First-principles data

Task: estimate the r²SCAN+rVV10 result for tetragonal Pt3RhNi2Al6 (space group I4mm) (remark: doubtful: the cell and its end members may not have kept one structure).
Answer: energy of mixing from Rh2NiAl3 and Pt2NiAl3 in the P4/mmm structure -4.091 meV/atom